First-principles data

isolated neutral Si–Cl atom pair, energies in the center-of-mass system, classical scattering by the repulsive branch of the lowest state identified by scalar-relativistic Hartree-Fock (remark: not checked against measurements) => σMT(E = 100 eV) 3.21 Å², σMT(E = 300 eV) 1.69 Å², σMT(E = 1000 eV) 0.748 Å², σMT(E = 3000 eV) 0.311 Å²
gas-phase dissociative ionization e⁻ + PhCOOH → C7H5O2 (SMILES [O]C(=O)c1ccccc1) + H⁺ + 2 e⁻, parent molecule: benzoic acid by ωB97M-V//ωB97X-D3(BJ) => 0 K thermochemical threshold energy 18.14 eV
Pca2₁ Hf0.5Zr0.5O2 with 6.25% La on cation sites, compensated by vacancies on 1.56% of O sites, (111) layer strained biaxially by +3%, random alloy modelled by a single Hf15Zr15La2O63 SQS, no domain walls, long axis as 1 and polarization direction as 3, fluorite taken as the nonpolar reference by r2SCAN meta-GGA (remark: not checked against measurements; the polar phase is strongly distorted) => elastic stiffness C11 233 GPa, elastic stiffness C22 328 GPa, elastic stiffness C33 333 GPa, elastic stiffness C23 105 GPa, elastic stiffness C13 65 GPa, elastic stiffness C12 84 GPa
isolated neutral V–Cs atom pair, energies in the center-of-mass system, classical scattering by the repulsive branch of the lowest state identified by scalar-relativistic MP2 (remark: not checked against measurements; less sure, as one determinant describes the pair poorly) => σMT(E = 100 eV) 4.75 Å², σMT(E = 300 eV) 2.90 Å², σMT(E = 1000 eV) 1.50 Å², σMT(E = 3000 eV) 0.776 Å²
a-InGaZnO4 (cooling rate 270 K/ps), Ga atom (with a share of the trapped electrons; neighbours O at 1.90, 1.95 and 1.97 Å; nearest metal In at 2.76 Å; 1.08 Å from the defect) at an O vacancy (charge 0; the missing O was bonded to 2 In and 1 Ga; nearest metals Ga at 1.1 Å, In at 2.0 Å, In at 3.0 Å, Zn at 3.2 Å and In at 3.6 Å) by HSE06 on r²SCAN geometries (remark: such values missed their lab check; a learned potential made the glass; includes a lasting rearrangement of the glass) => quadrupole interaction constant C_Q of the ⁷¹Ga nucleus -24.2 MHz, ηQ 0.53
alpha-quartz silica, Zn-on-Si substitution, charge -1, spin 1/2, about C2 symmetry, nucleus: Si with 4 O at 1.58 to 1.63 Å, 1.58 Å from the atom with the most spin, mean of 2 alike by DD-PBE0 on HSE06 geometries (remark: the isotropic part lacks core polarization) => isotropic ²⁹Si hyperfine parameter A_iso 12.6 MHz, anisotropic part b of the silicon-29 hyperfine interaction (where A∥ = a + 2b) -0.71 MHz
wurtzite-phase ZnO in which sulfur occupies 4.17% of the anion positions, supercell of Zn48O46S2, σij = 0 for all components by DFT-LDA (remark: not checked against measurements) => static dielectric constant perpendicular to c at fixed strain 9.48, εzz (static, z ∥ c) at constant strain 10.32
In-Ga-Zn oxide (amorphous, 5:1:3 metal atomic ratio), In atom (bonded to 5 O and 1 H; to 5 O without the defect; 1.93 Å from the defect) at an O vacancy holding one H (charge +1; as H on metal; the missing O was bonded to 3 In and 1 Zn; nearest metals Zn at 1.6 Å, In at 2.1 Å, In at 2.6 Å, Zn at 3.0 Å and In at 3.0 Å) by r2SCAN meta-GGA (remark: such values missed their lab check, which had only other elements; a learned potential made the glass) => C_Q (e²qQ/h) of ¹¹⁵In 125 MHz, ηQ 0.37
In-Ga-Zn oxide (amorphous, 1:4:1 metal atomic ratio), O atom (neighbours Ga at 1.82 Å (which has 3 O), Zn at 1.88 Å (4 O), Zn at 1.94 Å (4 O); 2.67 Å from the defect) at an O vacancy (charge +1; the missing O was bonded to 3 Ga; nearest metals Ga at 1.8 Å, Ga at 2.0 Å, Ga at 2.2 Å, Zn at 2.9 Å and Ga at 2.9 Å) by HSE06 on r²SCAN geometries (remark: a learned potential made the glass; it may ionize in a larger cell; this form is never the stable one in HSE06) => s-projected atomic spin population (PAW sphere) 0.007 electrons, p-electron spin moment of the atom within its PAW sphere 0.077 electrons
PtO(acac)* → Pt(acac)* + O* on the Pt(111) surface, acac: acetylacetonate by harmonic transition-state theory on optB88-vdW//rev-vdW-DF2 (remark: the same calculation in rev-vdW-DF2 missed its lab check on barriers) => log10 of the rate constant of the forward reaction in s⁻¹ at 200 °C 6.9, log10 of the rate constant of the forward reaction in s⁻¹ at 300 °C 8.2, log10 of the rate constant of the forward reaction in s⁻¹ at 400 °C 9.0, base-10 logarithm of the per-site reverse rate constant in s⁻¹ at 300 °C and unit coverages 6.8
ZB indium phosphide, interstitial Ni, uncharged by PBEsol (partly with r²SCAN force constants) + T-matrix and Boltzmann transport (remark: the same calculation in r2SCAN missed its lab check) => defect concentration giving ΔκL/κL,0 = −10% at 300 K 2.3e+18 cm^-3, defect concentration giving ΔκL/κL,0 = −50% at 300 K 4.1e+19 cm^-3
In-Ga-Zn oxide (amorphous, 3:2:1 metal atomic ratio), In atom (bonded to 5 O; 3.94 Å from the defect) at interstitial H (charge +1; as a hydroxyl; nearest metals Zn at 2.4 Å, Ga at 2.5 Å, In at 2.6 Å, In at 2.9 Å and Ga at 3.0 Å) by r2SCAN meta-GGA (remark: not checked against measurements; a learned potential made the glass; without the cell's charged background, about 0.2 eV higher per unit of positive charge; with the core hole its sign may differ) => initial-state In 1s core-level shift (CLS) from the mean In binding energy in the defect-free film 0.43 eV, change in the atom's initial-state In 1s binding energy on introducing the defect 0.17 eV